{"formula": "insertion SiH2Cl2(g) + GeH2(g) → GeH2ClSiH2Cl(g)", "xc": "ωB97X-D3(BJ)", "Hirshfeld (stockholder) charge of silicon in the product [e]": 0.26, "Hirshfeld (stockholder) charge of germanium in the product [e]": 0.25}
{"formula": "amorphous InGaZnO4 quenched at 3 K/ps", "case": "O atom (bonded to 1 In, 1 Ga and 1 Zn; 3.02 Å from the defect) at an O vacancy holding one H (charge -1; as H on metal; the missing O was bonded to 1 In, 1 Ga and 1 Zn; nearest metals Zn at 1.7 Å, In at 2.0 Å, Ga at 2.6 Å, Ga at 3.4 Å and Ga at 3.6 Å)", "xc": "r²SCAN", "remark": "such values missed their lab check; a learned potential made the glass; metals trap two of the electrons, and in HSE06 such forms are almost never as stable as charge +1", "electric quadrupole coupling constant C_Q of the O-17 nucleus [MHz]": 5.36, "electric field gradient asymmetry parameter": 0.76}
{"formula": "silicon-I", "case": "Cl_i–As_Si complex, net spin moment: 1 μB for charge +1, 0 μB for charge 0, metastable defect configuration for charge 0", "xc": "HSE", "remark": "one charge is never the lowest (negative U)", "configuration-coordinate difference ΔQ between the q = +1 and q = 0 equilibrium geometries [amu^½ Å]": 7.40, "maximum displacement of any atom between the q = +1 and q = 0 geometries [Å]": 1.07}
{"formula": "wurtzite AlN", "sg": "P63mc", "case": "Ge on Al's site next to Mg on Al's site, charge -1, spin 1/2, about C1 symmetry, nucleus: Ge with 4 N at 1.90 to 2.00 Å, part of the defect and with the most spin", "xc": "DD-PBE0 on HSE06 geometries", "remark": "this charge is never the stable one", "⁷³Ge quadrupolar coupling constant [MHz]": 42.5, "Voronoi spin population of the atom [electrons]": 0.277}